{"compound": "V2ReMn", "space_group": "P4/mmm", "method": "r²SCAN", "net magnetization [μB per atom]": 0.12}
{"compound": "W5SbO18(NO2)", "space_group": "Cm", "method": "r2SCAN+U", "net magnetization [μB per atom]": 0.00}
{"compound": "tantalum monosulfide", "space_group": "R-3m", "method": "r²SCAN", "net magnetization [μB per atom]": 0.00}
{"compound": "Ca5In2P6", "space_group": "Pbam", "method": "r²SCAN", "net magnetization [μB per atom]": 0.00}
{"compound": "Sc4O5F2", "space_group": "I4cm", "method": "r²SCAN", "net magnetization [μB per atom]": 0.00}
{"compound": "Li2RhH3", "space_group": "Immm", "method": "r²SCAN", "net magnetization [μB per atom]": 0.00}
{"compound": "Zr6C2ON2", "space_group": "C2/m", "method": "r²SCAN", "net magnetization [μB per atom]": 0.00}
{"compound": "Bi2FeCrO6", "space_group": "R3", "method": "HSE", "net magnetization [μB per atom]": 0.20}
{"compound": "AgTe3", "space_group": "R-3m", "method": "r2SCAN+rVV10", "net magnetization [μB per atom]": 0.00}
{"compound": "Ti4N4F", "space_group": "I4/mmm", "method": "r²SCAN", "net magnetization [μB per atom]": 0.00}
{"compound": "Cs8HgIn10", "space_group": "P4/nnc", "method": "r²SCAN", "net magnetization [μB per atom]": 0.00}
{"compound": "Te8S", "space_group": "C2", "method": "HSE", "net magnetization [μB per atom]": 0.00}
{"compound": "strontium tin oxide", "space_group": "Cmcm", "method": "HSE", "net magnetization [μB per atom]": 0.00}
{"compound": "Mg2Ti3C2O3", "space_group": "R-3m", "method": "r²SCAN", "net magnetization [μB per atom]": 0.00}
{"compound": "FePt2Zn", "space_group": "P4/mmm", "method": "r²SCAN", "net magnetization [μB per atom]": 0.93}
{"compound": "Na3Li2SrNbNiAs4", "space_group": "P1", "method": "r2SCAN+rVV10", "net magnetization [μB per atom]": 0.00}